Calculated properties

At the r²SCAN+rVV10 level, the reaction B-N + NH3 → B-NH2 + H-N of one molecule with one B-N bond in a-SiBCN containing 8 at.% H (Si28B24N54C8H10 cell) (at one 1.45 Å bond picked as typical, with the attacked B bonded to 2 N and 1 C, and the leaving N to 1 B and 2 Si at angles of 104° and 116° to the bond, with the molecule beside it, before it reacts) (remark: the glass is a bond-switching model; other bonds change too) shows an atoms-in-molecules (AIM) charge on the B undergoing attack of 2.12 e, a QTAIM charge of the leaving N atom of -2.31 e, a net Bader charge on the reacting molecule's N of -1.42 e and an AIM charge on the hydrogen atom being transferred of 0.48 e.